{"formula": "half-Heusler NiMnSb", "case": "(110) slab, d_slab = 8.2 Å", "xc": "GGA-PBEsol", "density of states N(E) averaged over approximately E_F ± 0.2 eV [states/eV per atom]": 0.371, "spin polarisation near the Fermi level [%]": 59.70, "largest atomic spin magnetic moment [Bohr magnetons]": 3.781}
{"formula": "Ni₈SnAs₂", "sg": "#2", "case": "(100) slab, d_slab = 12.3 Å", "xc": "HSE", "density of states N(E) averaged over approximately E_F ± 0.2 eV [states/eV per atom]": 0.389}
{"formula": "Ga", "sg": "Cmcm", "case": "(010) surface, 4.0 Å film", "xc": "TM", "remark": "doubtful", "density of states N(E) averaged over approximately E_F ± 0.2 eV [states/eV per atom]": 0.663}
{"formula": "NiPt", "sg": "#141", "case": "(001) slab, d_slab = 7.6 Å", "xc": "r²SCAN", "density of states N(E) averaged over approximately E_F ± 0.2 eV [states/eV per atom]": 1.166, "spin polarisation near the Fermi level [%]": -71.06, "largest atomic spin magnetic moment [Bohr magnetons]": 1.024}
{"formula": "CoNiCu₂", "sg": "#166", "case": "(112̄0) slab, d_slab = 4.9 Å", "xc": "HISS", "remark": "doubtful: the cells may be in different spin or electronic states, so their differences needn't come from the stated change", "density of states N(E) averaged over approximately E_F ± 0.2 eV [states/eV per atom]": 0.335, "spin polarisation near the Fermi level [%]": 4.40, "largest atomic spin magnetic moment [Bohr magnetons]": 2.002}
{"formula": "Rh₃Sn", "sg": "#139", "case": "(100) slab, d_slab = 5.9 Å", "xc": "r2SCAN+rVV10", "density of states N(E) averaged over approximately E_F ± 0.2 eV [states/eV per atom]": 0.974}
{"formula": "TiRu₂Si", "case": "(110) film, ca. 15 Å thick", "xc": "GGA-PBEsol", "density of states N(E) averaged over approximately E_F ± 0.2 eV [states/eV per atom]": 0.310}
{"formula": "NbPd₈", "sg": "#139", "case": "(100) slab, d_slab = 16.5 Å", "xc": "rev-vdW-DF2", "density of states N(E) averaged over approximately E_F ± 0.2 eV [states/eV per atom]": 0.968}
{"formula": "Ta₂Nb₄CN₅", "sg": "#12", "case": "(100) slab, d_slab = 16.9 Å", "xc": "MS-B86bl", "density of states N(E) averaged over approximately E_F ± 0.2 eV [states/eV per atom]": 0.325}
{"formula": "Ti₄C₃Bi", "sg": "#166", "xc": "LDA", "density of states N(E) averaged over approximately E_F ± 0.2 eV [states/eV per atom]": 0.704}
{"formula": "SrCuGaN", "sg": "#129", "case": "(100) slab, d_slab = 7.5 Å", "xc": "r2SCAN+SOC", "remark": "doubtful", "density of states N(E) averaged over approximately E_F ± 0.2 eV [states/eV per atom]": 0.246}
{"formula": "V₆Au", "sg": "#148", "xc": "r²SCAN", "density of states N(E) averaged over approximately E_F ± 0.2 eV [states/eV per atom]": 0.899}